First-principles data

PBEsol on HSE06 geometries gives the Mg-N pair (Mg_Zr–N_O) in monoclinic ZrO₂ (P2₁/c, #14) (charge +2, spin 1/2, on the O site with 3 Zr at a mean 2.09 Å, about C1 symmetry, nucleus: Zr with 7 O at 2.05 to 2.29 Å, 3.09 Å from the atom with the most spin) (remark: the isotropic part is numerically unsure by about 3 MHz; the isotropic part lacks core polarization) an isotropic ⁹¹Zr hyperfine coupling a of -15.8 MHz.